Simulation summary

formula  space group  system  method  surface enhancement of the magnetic moment of the most magnetic element [μB]
Co2HfGe  Fm-3m, no. 225  face: (1 1 0)  the study of a magnetic slab (r2SCAN)  -0.15